bare Ru(0001) slab, reaction Ru(dmbd)(CO)3 → Ru(dmbd)(CO)2* + CO* (Ru(dmbd)(CO)3 = tricarbonyl(2,3-dimethylbutadiene)ruthenium) at a full inhibitor layer of pyridine (bound by pyridine → pyridine*; 2.5 per nm²), supercell area of 1.57 nm² by optB88-vdW//r²SCAN+rVV10 (remark: not checked against measurements; other bonds change too; the inhibitors move aside, over an unknown barrier; the top may be a constrained point on the way into the layer) → transition-state energy (relative to the separated reactants) 0.59 eV
dried a-SiO2 with strained, exposed Si sites and 1.4 free OH/nm², reaction [C6H5N]H* + MoO2Cl2 → [C6H5N]MoO2Cl* + HCl at a full inhibitor layer of aniline (bound by aniline → C6H6N* + H*; 1.4 per nm²), supercell area of 1.45 nm² by r²SCAN+rVV10 (remark: not checked against measurements; one patch of a glass that a learned potential made; the slab has a lower form) → transition-state energy (relative to the separated reactants) 0.49 eV, activation barrier (from the adsorbed state) 1.28 eV, reaction energy (from the separated reactants to the adsorbed products) -0.03 eV, reaction energy (from the separated reactants to the separated products) 0.35 eV
bare W(110) slab, reaction C5H13O2Si* + H2 → C5H14O2Si + H* at a full inhibitor layer of trimethoxy(propyl)silane (bound by Si(nPr)(OMe)3 → SiC5H13O2* + CH2O* + ½ H2; 2.0 per nm²), supercell area of 1.48 nm² by r²SCAN+rVV10 (remark: this method missed its lab check on layers' densities and losses; a higher saddle may lie on the way; the reference surface relaxed to a lower form) → transition-state energy (relative to the separated reactants) -0.30 eV, largest barrier from a minimum on the path itself 0.91 eV
amorphous Si3N4 with 4.3 NH2 and 4.3 NH per nm², reaction [C2H3O2]* + HfCpCl3 → Cl* + [C2H3O2]Hf(C5H5)Cl2 (HfCpCl3 = trichloro(cyclopentadienyl)hafnium) at a full inhibitor layer of acetic acid (bound by AcOH + NH2* → C2H3O2* + NH3; 4.3 per nm²), less one molecule per cell,, 1.16 nm² cell by r²SCAN+rVV10 (remark: not checked against measurements; its edge-sharing tetrahedra may be unusually reactive; one patch of a glass that a learned potential made; the slab has a lower form) → transition-state energy (relative to the separated reactants) 0.64 eV, activation barrier (from the adsorbed state) 2.10 eV, reaction energy (from the separated reactants to the adsorbed products) -0.76 eV, reaction energy (from the separated reactants to the separated products) 0.11 eV
bare Co(0001) slab, reaction MoO2Cl2 → MoOCl2* + O* at a full inhibitor layer of acetylacetone (enol) (bound by Hacac → C5H7O2* + ½ H2; 2.7 per nm²), less one molecule per cell,, supercell area of 1.47 nm² by r²SCAN+rVV10 (remark: not checked against measurements; from a constrained structure, not a true saddle) → transition-state energy (relative to the separated reactants) -2.03 eV, activation barrier (from the adsorbed state) 0.48 eV, shift of the transition-state energy by the inhibitor (inhibited less uninhibited surface, each at its best site) -0.02 eV
CH2-bridged OSG (SiCOH) with CH2 at 25% of the bridging sites (modeled as Si32C16O48H32), reaction Si-C + NH3 → Si-NH2 + H-C of one molecule with one Si-C bond, scissile bond of 1.86 Å chosen to give a low-energy transition structure, attacked Si center bearing 2 O and 2 C, departing C bearing 2 H and 2 Si, angled 105°, 106° and 126° from that bond by r²SCAN+rVV10 (remark: barely checked against measurements; the glass is a bond-switching model; probably about 0.2 eV too low, to judge by coupled cluster on molecules) → transition-state energy (relative to the free gas and the empty glass) 1.63 eV, activation barrier (from the molecule's lowest state beside the bond) 2.00 eV
bare TiN(100) surface, reaction MoO2Cl2 → MoO2Cl* + Cl* at a full inhibitor layer of pyridine (bound by pyridine → C5H4N* + ½ H2; 4.5 per nm²), less one molecule per cell,, supercell area of 1.78 nm² by r²SCAN+rVV10 (remark: not checked against measurements; from a constrained structure, not a true saddle) → transition-state energy (relative to the separated reactants) -1.80 eV, shift of the transition-state energy by the inhibitor (inhibited less uninhibited surface, each at its best site) 2.15 eV
a-HfO2 with an OH site density of 6.7 sites/nm², reaction Hf(NMe2)4 → HfC8H24N4(H)* (in which the surface's O-H bond parts, with what it took from the surface in brackets; Hf(NMe2)4 = tetrakis(dimethylamido)hafnium) at a full inhibitor layer of trichloro(propyl)silane (bound by Si(nPr)Cl3 + H* → SiC3H7Cl2* + HCl; 2.5 per nm²), supercell area of 1.19 nm² by HSE06-D3(BJ)//r²SCAN+rVV10 (remark: not checked against measurements; one patch of a glass that a learned potential made) → transition-state energy (relative to the separated reactants) -0.33 eV, activation barrier (from the adsorbed state) 0.61 eV, shift of the transition-state energy by the inhibitor (inhibited less uninhibited surface, each at its best site) 2.15 eV, reaction energy (from the separated reactants to the adsorbed products) -0.59 eV
a-Al2O3 with an OH site density of 7.2 sites/nm², reaction O-H* + MoCl5 → O-MoCl4* + HCl at a full inhibitor layer of benzotriazole (bound by benzotriazole + OH* → C6H4N3* + H2O; 3.6 per nm²), supercell area of 1.11 nm² by HSE06-D3(BJ)//r²SCAN+rVV10 (remark: not checked against measurements; a structure isn't fully relaxed; from a constrained structure, not a true saddle; one patch of a glass that a learned potential made; the slab has a lower form) → transition-state energy (relative to the separated reactants) 3.33 eV, activation barrier (from the adsorbed state) 4.04 eV, shift of the transition-state energy by the inhibitor (inhibited less uninhibited surface, each at its best site) 4.78 eV
Si(100)-(2×1), with one Cl on each dimer atom, reaction Cl* + Si2H6 → SiH3* + SiH3Cl, 1.18 nm² cell by optB88-vdW//r²SCAN+rVV10 (remark: r2SCAN+rVV10 missed its lab check on barriers; a higher saddle may lie on the way; the saddle covers only part of the step) → transition-state energy (relative to the separated reactants) 1.99 eV
amorphous SiO2 network averaging 1/6 OH group per Si atom (model stoichiometry Si36O75H6), reaction Si-OH + HCl → Si-Cl + H2O of one molecule with one Si-OH bond, cleavage of one 1.62 Å bond chosen for a low-lying transition state, between an attacked Si bonded to 4 O and a leaving O bonded to 1 H and 1 Si with a bond angle of 118° by rev-vdW-DF2 on r²SCAN+rVV10 geometries (remark: barely checked against measurements; the glass is a bond-switching model; probably about 0.2 eV too low, to judge by coupled cluster on molecules; a higher saddle may lie on the way) → transition-state energy (relative to the free gas and the empty glass) 0.66 eV, activation barrier (from the molecule's lowest state beside the bond) 1.18 eV
amorphous WO3 with 4.1 OH/nm² (model of the native oxide on W), reaction O-H* + Ru(EtCp)2 → O-Ru(EtCp)* + EtCpH (Ru(EtCp)2 = bis(ethylcyclopentadienyl)ruthenium) at a full inhibitor layer of butylphosphonic acid (bound by BuPO3H2 + OH* → PC4H10O3* + H2O; 1.4 per nm²), less one molecule per cell,, supercell area of 1.46 nm² by rev-vdW-DF2//r²SCAN+rVV10 (remark: not checked against measurements; from a constrained structure, not a true saddle; one patch of a glass that a learned potential made) → transition-state energy (relative to the separated reactants) -0.06 eV, activation barrier (from the adsorbed state) 1.13 eV, shift of the transition-state energy by the inhibitor (inhibited less uninhibited surface, each at its best site) -0.07 eV
H-free a-SiO_xC_y with 9 at.% C (cell composition Si42C10O64), reaction Si-C + NH3 → Si-NH2 + H-C of one molecule with one Si-C bond, lowest obtained in a survey of bonds of the same type by rev-vdW-DF2 on r²SCAN+rVV10 geometries (remark: barely checked against measurements; the glass is a bond-switching model; probably about 0.2 eV too low, to judge by coupled cluster on molecules) → transition-state energy (relative to the free gas and the empty glass) 0.44 eV
amorphous Si2N2O surface terminated with 1.7 NH2, 3.4 OH and 3.4 NH groups per nm², reaction O-H* + MoF6 → O-MoF5* + HF, supercell area of 1.18 nm² by HSE06-D3(BJ)//r²SCAN+rVV10 (remark: r2SCAN+rVV10 missed its lab check on barriers; its edge-sharing tetrahedra may be unusually reactive; one patch of a glass that a learned potential made; the slab has a lower form) → transition-state energy (relative to the separated reactants) -0.35 eV
bare Mo(110) slab, reaction Mo(PhEt)2 → Mo(PhEt)* + PhEt* (Mo(PhEt)2 = bis(ethylbenzene)molybdenum), supercell area of 1.12 nm² by r²SCAN+rVV10 (remark: this method missed its lab check on barriers; a higher saddle may lie on the way; a structure isn't fully relaxed; crowded by its periodic images; the saddle may be that of another motion) → transition-state energy (relative to the separated reactants) -3.26 eV
amorphous SiOₓ with x = 1.5 (modelled as Si44O66), reaction Si-Si + HF → Si-F + H-Si of one molecule with one Si-Si bond, at one 2.34 Å bond picked as typical, with the attacked Si bonded to 2 O and 2 Si, and the leaving Si to 4 Si at angles of 96°, 97° and 104° to the bond by rev-vdW-DF2 on r²SCAN+rVV10 geometries (remark: barely checked against measurements; the glass is a bond-switching model; other bonds change too; probably about 0.2 eV too low, to judge by coupled cluster on molecules) → transition-state energy (relative to the free gas and the empty glass) 1.22 eV, activation barrier (from the molecule's lowest state beside the bond) 1.22 eV
non-crystalline ZrO2, reaction Zr-O + H2 → Zr-H + H-O of one molecule with one Zr-O bond, one typical bond, r = 2.12 Å, θ(Zr–O–Zr) = 107°/108° to it, nearest neighbors of attacked Zr: 7 O, of leaving O: 3 Zr by PBE0-D3(BJ) on r²SCAN+rVV10 geometries (remark: barely checked against measurements; a learned potential made the glass; other bonds change too; probably about 0.2 eV too low, to judge by coupled cluster on molecules; the search is unsure in glasses with a metal; the attacked bond doesn't fully break) → transition-state energy (relative to the free gas and the empty glass) 2.16 eV, activation barrier (from the molecule's lowest state beside the bond) 1.09 eV